Computed values

crystal	symmetry	theory	energy offset ΔE to the next same-spin valence band [eV]
Bi2FeGaO6	Cm	r2SCAN+U	0.00
InCmS3	Pmc2_1	r2SCAN	0.05
Cl4I2K2Tc	C2/m	r2SCAN+rVV10	0.00
SrN2	P42/mnm	r2SCAN	0.10
olivine-type GeMgMnO4	-	r2SCAN+U	0.00
rubidium tetrachlorocuprate(II) (Rb2CuCl4)	P4/mmm	r2SCAN+rVV10	0.53
K2LiNpSe4	P2/m	r2SCAN+rVV10	0.00
PuRb2SmTe4	P2/m	r2SCAN+rVV10	0.05